optB88-vdW gives Pt3Se2Te4 [C2/m] (C2/m order with 50% unlike pairs) an electronic density of states near the Fermi level (within about 0.2 eV) of 0.300 states/eV per atom.
DFT-LDA predicts that Se [Pm-3m] (+1.2% biaxial strain in the (001) plane) has an electronic density of states near the Fermi level (within about 0.2 eV) of 0.487 states/eV per atom and a mean magnitude of the group velocity on the Fermi surface of 15.91 10⁵ m/s.
r²SCAN+rVV10 gives AsBrV [No. 156] an electronic density of states near the Fermi level (within about 0.2 eV) of 0.475 states/eV per atom, a mean magnitude of the group velocity on the Fermi surface of 1.557 10⁵ m/s, a spin polarization ratio near the Fermi energy of 65.86 % and a largest atomic spin magnetic moment of 1.110 Bohr magnetons.
DFT (PBEsol) gives MoNb2Si6 [No. 21] (-1.5% biaxial strain in the (001) plane) an electronic density of states near the Fermi level (within about 0.2 eV) of 0.372 states/eV per atom, an elastic strain energy of 8.809 meV/atom and a mean biaxial stress (tension positive) of -6.594 GPa.
DFT-LDA predicts that ScVZn2 [No. 123] has an electronic density of states near the Fermi level (within about 0.2 eV) of 1.067 states/eV per atom, a mean magnitude of the group velocity on the Fermi surface of 1.857 10⁵ m/s, a spin polarization ratio near the Fermi energy of 6.87 % and a largest atomic spin magnetic moment of 0.835 Bohr magnetons.
DFT (PBE) predicts that K2MoS6Zr [No. 123] (at 6 GPa) (remark: doubtful) has an electronic density of states near the Fermi level (within about 0.2 eV) of 0.450 states/eV per atom.
DFT (PBE) gives N2NbTi [No. 123] (on the lattice of HfNbN2) an electronic density of states near the Fermi level (within about 0.2 eV) of 0.553 states/eV per atom and a mean magnitude of the group velocity on the Fermi surface of 6.784 10⁵ m/s.
DFT (PBEsol) gives NbO6Sr2Zr [No. 123] (at 8 GPa) an electronic density of states near the Fermi level (within about 0.2 eV) of 0.208 states/eV per atom.
DFT (PBEsol) predicts that Cu2GaAl2 [P3m1] has an electronic density of states near the Fermi level (within about 0.2 eV) of 0.308 states/eV per atom.
rev-vdW-DF2 gives CrTaTe4 [No. 10] an electronic density of states near the Fermi level (within about 0.2 eV) of 0.408 states/eV per atom, a spin polarization ratio near the Fermi energy of -5.87 % and a largest atomic spin magnetic moment of 2.668 Bohr magnetons.
r2SCAN meta-GGA predicts that C3Si2Sn3 [No. 156] has an electronic density of states near the Fermi level (within about 0.2 eV) of 0.232 states/eV per atom.
vdW-DF-C09 gives HfNb2Si4Ti [No. 47] (at 10 GPa) an electronic density of states near the Fermi level (within about 0.2 eV) of 0.481 states/eV per atom.
RPBE predicts that a sheet of NiO (+1.2% uniaxial strain in its plane, at right angles to a shortest lattice vector) has an electronic density of states near the Fermi level (within about 0.2 eV) of 0.628 states/eV per atom, a spin polarization ratio near the Fermi energy of -49.85 %, a largest atomic spin magnetic moment of 1.029 Bohr magnetons, an elastic strain energy of 1.349 meV/atom and a uniaxial stress (tension positive) of 0.944 N/m.
r2SCAN meta-GGA gives AsNbPTa [No. 44] (+0.8% uniaxial strain along [010]) an electronic density of states near the Fermi level (within about 0.2 eV) of 0.135 states/eV per atom, an elastic strain energy of 0.747 meV/atom and a uniaxial stress σ (positive in tension) of 1.813 GPa.
optB88-vdW gives CaO6PbRu2 [No. 121] an electronic density of states near the Fermi level (within about 0.2 eV) of 0.641 states/eV per atom, a spin polarization ratio near the Fermi energy of -37.53 % and a largest atomic spin magnetic moment of 1.047 Bohr magnetons.
r2SCAN meta-GGA gives MoReTe4 [No. 187] an electronic density of states near the Fermi level (within about 0.2 eV) of 0.318 states/eV per atom, a spin polarization ratio near the Fermi energy of 78.81 % and a largest atomic spin magnetic moment of 1.009 Bohr magnetons.
DFT-LDA predicts that ScBP2 [P-3m1] (-1.5% uniaxial strain along [0001]) has an electronic density of states near the Fermi level (within about 0.2 eV) of 0.458 states/eV per atom.
DFT-LDA predicts that C3Nb2SiTa2 [No. 160] (+0.75% uniaxial strain along [0001]) has an electronic density of states near the Fermi level (within about 0.2 eV) of 0.514 states/eV per atom, an elastic strain energy of 0.580 meV/atom and a uniaxial stress σ (positive in tension) of 2.161 GPa.
DFT (PBEsol) predicts that MgCu2-type Pd2Sr (on the lattice of SrRh2) has an electronic density of states near the Fermi level (within about 0.2 eV) of 0.482 states/eV per atom.
optB88-vdW predicts that BrPWZr [No. 25] has an electronic density of states near the Fermi level (within about 0.2 eV) of 0.325 states/eV per atom and a mean magnitude of the group velocity on the Fermi surface of 4.931 10⁵ m/s.
vdW-DF-C09 predicts that WTaSe2Te2 [P-6m2] (-0.8% uniaxial strain along [1-100]) has an electronic density of states near the Fermi level (within about 0.2 eV) of 0.547 states/eV per atom.
DFT (PBEsol) gives MoN5W4 [No. 38] (-1% uniaxial strain along [010]) an electronic density of states near the Fermi level (within about 0.2 eV) of 0.525 states/eV per atom.
DFT (PBE) gives Nb2Mo5 [Fmmm] (+1% uniaxial strain along [100]) an electronic density of states near the Fermi level (within about 0.2 eV) of 0.536 states/eV per atom.
DFT (PBE) predicts that La2NbO6Zn [No. 123] (on the lattice of La2ZnVO6) has an electronic density of states near the Fermi level (within about 0.2 eV) of 0.341 states/eV per atom.
DFT (PBEsol) predicts that Cd [Fm-3m] has an electronic density of states near the Fermi level (within about 0.2 eV) of 0.357 states/eV per atom, an elastic stiffness constant C11 of 86.03 GPa, an elastic stiffness constant C12 of 46.49 GPa and an elastic stiffness constant C44 of -0.84 GPa.
PW91 gives Hg3PAs [P-6m2] an electronic density of states near the Fermi level (within about 0.2 eV) of 0.292 states/eV per atom.
optB88-vdW predicts that CoIr [No. 6] has an electronic density of states near the Fermi level (within about 0.2 eV) of 1.380 states/eV per atom, a spin polarization ratio near the Fermi energy of -10.92 % and a largest atomic spin magnetic moment of 1.570 Bohr magnetons.
r2SCAN meta-GGA predicts that GeTa [No. 216] has an electronic density of states near the Fermi level (within about 0.2 eV) of 0.684 states/eV per atom, a mean magnitude of the group velocity on the Fermi surface of 4.371 10⁵ m/s, an elastic stiffness constant C11 of 111.1 GPa, an elastic stiffness constant C12 of 89.88 GPa and an elastic stiffness constant C44 of -6.91 GPa.
WC+SOC gives BHf6Sn2 [No. 189] an electronic density of states near the Fermi level (within about 0.2 eV) of 0.519 states/eV per atom.
MS2 predicts that B1 HfN has an electronic density of states near the Fermi level (within about 0.2 eV) of 0.299 states/eV per atom and a mean magnitude of the group velocity on the Fermi surface of 11.04 10⁵ m/s.
rVV10 predicts that PdAuAg6 [P4/mmm] (-3% uniaxial strain along [001]) has an electronic density of states near the Fermi level (within about 0.2 eV) of 0.235 states/eV per atom.
DFT (PBEsol) predicts that TiB2 [P6/mmm] (on the lattice of HfB2) has an electronic density of states near the Fermi level (within about 0.2 eV) of 0.152 states/eV per atom and a mean magnitude of the group velocity on the Fermi surface of 4.315 10⁵ m/s.